Simulation summary

a shorted capacitor of polar (Pca21) Hf0.5Zr0.5O2 (111) between Pt(111) electrodes, 6 cation planes thick, ordered alloy, fcc Pt strained to fit the film, abrupt single-domain model, polarization counted from cubic fluorite, with 1/2 N added for each outermost cation at its top interface by TASK on r²SCAN+rVV10 geometries (remark: not checked against measurements; an electrode reconstructed; such voltages were far off in lab checks, mostly with the wrong sign) -> built-in voltage (top electron barrier minus bottom, at zero displacement field) 0.11 V